Within DFT-PBEsol, orthorhombic Ga5AlAsSb5 (Pmm2, #25) is found to have a length of lattice vector a of 4.282 Å, a b lattice parameter of 4.284 Å and a length of lattice vector c of 18.05 Å.

the trigonal Cu2InAlO4(10-10) surface (P-3m1, #164) (13.3 Å thick film) was studied in DFT-PBEsol, where its ionization potential equals 4.9 eV.

the orthorhombic Pb5S4Se(100) surface (Immm, #71) (6.4 Å thick film) was studied in DFT-PBE, where its mean distance to the closest neighbouring atom equals 2.916 Å, its separation of the film's two opposite outermost atomic planes equals 4.303 Å and its shortest nearest-neighbor distance equals 2.878 Å.

Within DFT-PBEsol, Si7Ge (P-43m) is found to have a transverse elastic wave velocity in the polycrystal of 4.673 km s⁻¹ and a Debye temperature derived from elastic moduli of 563.6 K.

Within PET-OMat-S (machine-learned potential), monoclinic GeSnSi4N8 (Pm, #6) is found to have a heat of formation of -0.7 eV per atom.

Within MACE-MPA-0 (machine-learned potential), a neutral zinc monovacancy (V_Zn) (site 2 of 3) in trigonal BeZn3S3Se (P3m1, #156) (32 atoms per supercell, pure elements as reference) is found to have a ΔEf of 3.2 eV.

the orthorhombic magnesium silicon nitride(010) surface (Pna21, #33) (16.2 Å thick film) was studied in DFT-PBE, where its ionization potential equals 5.5 eV.

the LiNbO3-type lithium tantalate(11-20) surface (10.4 Å thick film) was studied in DFT-PBE, where its electron affinity (EA) equals 3.1 eV.

Substitutional cadmium on the indium site (Cd_In) in a sheet of InGaSe2 (1 out of 9) was studied in vdW-DF-C09 (remark: doubtful), where its workfunction equals 5.8 eV.

A neutral aluminum monovacancy (V_Al) (site 2 of 4) in trigonal Al4TeSeS2 (P3m1, #156) (32 atoms per supercell, pure elements as reference) was studied in PBE+D3(BJ), where its ΔEf equals 2.9 eV.

the fluorite-type nickel disilicide(111) surface (9.3 Å thick film) was studied in DFT-PBEsol, where its mean distance to the closest neighbouring atom equals 2.311 Å, its separation of the film's two opposite outermost atomic planes equals 7.554 Å and its shortest nearest-neighbor distance equals 2.300 Å.

Within PBE+D3, the orthorhombic CaHgF4(100) surface (Cmmm, #65) (10.9 Å thick film) is found to have an electron affinity (EA) of 5.6 eV.